First-principles data

r2SCAN+rVV10 predicts that the (110) surface plane of cubic TaRuFeAl [F-43m] (12.7 Å thick layer) (remark: doubtful: the cells may be in different spin or electronic states, so their differences needn't come from the stated change) has a work function of 4.70 eV.
PBEsol gives the (010) surface of Pd3Te2 [Ibam] (5.5 Å film) a work function of 4.60 eV.